Calculated properties

Zr2TiIr2In3 in Amm2 by DFT-r2SCAN => permittivity at 633 nm (ε1) -1.1, permittivity at 633 nm (ε2) 30
ZrZnAl in Imma by DFT-r2SCAN => states at the Fermi level 0.48 per eV per atom
SnNi9V2 in P4/mmm by DFT-r2SCAN => sizes of spin moments (with spin-orbit coupling, V) 0.60 μB, net spin moment (with spin-orbit coupling) 1.56 μB per formula unit
PbAsO2Cl in P212121 by r2SCAN + SOC => r2SCAN gap with the coupling 3.29 eV
GaAu4La2Si3 in P-4m2 by DFT-r2SCAN => reflectance (450 nm) 51 %, reflectance (550 nm) 50 %, reflectance (633 nm) 49 %, reflectance (650 nm) 49 %
SnNi2Tm2 in P4/mbm by DFT-r2SCAN => shear modulus 40.9 GPa, Young's modulus 108 GPa, Poisson ratio 0.32, density 10.2 g/cm³, hydrostatic bulk modulus 99.3 GPa, universal anisotropy index 0.41
Sc5HfGa3 in P63/mcm by DFT-r2SCAN => nearest neighbours (Sc–Ga) 2.76 Å, nearest neighbours (Hf–Hf) 3.03 Å, nearest neighbours (Sc–Sc) 3.03 Å
YPS4 in I41/acd by DFT-r2SCAN => gap slope with pressure 30.4 meV/GPa, theoretical gap slope with log volume -1.34 eV, theoretical least direct gap slope with log volume -1.47 eV, hydrostatic bulk modulus 44.2 GPa
Ga2Au4CuSr in R-3m by DFT-r2SCAN => nearest neighbours (Au–Ga) 2.60 Å, nearest neighbours (Cu–Au) 2.62 Å, nearest neighbours (Sr–Au) 3.26 Å
ZnBaO2 in R-3m by DFT-r2SCAN => electron density of states mass 0.59 m_e, effective density of conduction states at 300 K 1.2e+19 per cm³, distance to the next conduction band 4.09 eV, hole mass 1.8 m_e, hole density of states mass 4.8 m_e, effective density of valence states at 300 K 2.6e+20 per cm³
CaLaPt10Sb2 in R-3 by DFT-r2SCAN => interband ε2 (0.5 eV) 62, interband ε2 (0.75 eV) 53, interband ε2 (1 eV) 46, interband ε2 (1.25 eV) 35, interband ε2 (1.5 eV) 32, interband ε2 (2 eV) 26
CoCu2B2O6 in P21/c by DFT-HSE06 => theoretical band gap 3.11 eV
In2CuLa6 in P-62m by DFT-r2SCAN => log moment slope with log volume 3.72, hydrostatic bulk modulus 34.7 GPa
K2IrTe3O12 in C2/m by DFT-r2SCAN => net moment 0.00 μB per atom
PuLi2O4 in Pnma by DFT-r2SCAN => mean electron mass 5.00 electron masses
Sc5BeAl4 in P4/mmm by DFT-r2SCAN => resistivity times mean free path along worst axis 31.1 ×10⁻¹⁶ Ω m²
PdPt9Ga2 in P4/mmm by DFT-r2SCAN => colour CIELAB (L*) 84, colour CIELAB (a*) -1, colour CIELAB (b*) 4, colour CIELAB (C*) 4
CrAg2Rb3Br9 in P-3m1 by r2SCAN+U+rVV10 => net moment 0.27 μB per atom
Ba2Ag4GaSn3 in P-4m2 by DFT-r2SCAN => unscreened plasma energy of free electrons 4.71 eV, least unscreened plasma energy over polarisations 3.97 eV, lowest plasmon 10.77 eV, plasmonic quality −ε1/ε2 at 633 nm 0.66, sunlight absorbed by an opaque piece 38 %, daylight through a 10 nm film 47 %
SnInSb2 in R-3m by r2SCAN+rVV10 => mean Bader basin volume (In) 23.2 Å³, mean Bader basin volume (Sn) 25.1 Å³, mean Bader basin volume (Sb) 32.0 Å³
Y3RbF10 in Fm-3m by DFT-r2SCAN => bulk modulus 96 GPa
SnPd2La2 in P4/mbm by DFT-r2SCAN => mean Bader basin volume (La) 22.1 Å³, mean Bader basin volume (Pd) 24.3 Å³, mean Bader basin volume (Sn) 31.2 Å³
Al3CuSc2YGe2 in Amm2 by DFT-r2SCAN => plasma frequency 3.47 eV, rms Fermi velocity 4.52 ×10⁵ m/s, resistivity times mean free path 19.1 ×10⁻¹⁶ Ω m², lowest plasma frequency 2.89 eV, highest plasma frequency 3.80 eV, resistivity times mean free path along best axis 16.4 ×10⁻¹⁶ Ω m²
Cu2La2AsO2Se in P4mm by DFT-r2SCAN (remark: metallic, and in good metals electrons carry most of the heat) => bulk over shear modulus 1.92, longitudinal sound speed 4.50 km/s, transverse sound speed 2.49 km/s, mean sound speed 2.78 km/s, Debye temperature 314 K, minimum lattice thermal conductivity 0.76 W/(m K)
C8H5FeNO2 in P212121 by r2SCAN+rVV10 => electron mass (along c) 4.5 m_e, electron mass (along b) 7.2 m_e, electron mass (along a) 11 m_e
TcLi2F6 in P-31m by DFT-r2SCAN => theoretical band gap 2.85 eV
C11H15N3O2 in C2/c by r2SCAN+rVV10 => electron mass (along c) 1.4 m_e
C6H16Cl2N2 in P21/c by r2SCAN + SOC => r2SCAN gap with the coupling 6.13 eV
Pd6Pt5Cu in Cmmm by DFT-r2SCAN => interband ε2 (3 eV) 11, interband ε2 (5 eV) 4.4
Sn2TlSbO8 in Cmmm by r2SCAN shifted to the HSE06 gap => refractive index at 589 nm (along a) 2.06, refractive index at 589 nm (along b) 2.14, refractive index at 589 nm (along c) 2.14
RuNiBa3SbO9 in P-3m1 by r2SCAN+U => mean electron mass 21.00 electron masses
YIn2IO8 in Cmmm by DFT-HSE06 => theoretical band gap 1.80 eV